Calculated properties

| crystal | symmetry | functional | remark | hydrogen adsorption energy minus oxygen adsorption energy with the r2SCAN meta-GGA functional [eV] |
|---|---|---|---|---|
| Zr$_6$ZnGa | #200 | r2SCAN | +2.78 eV on another face | 2.55 |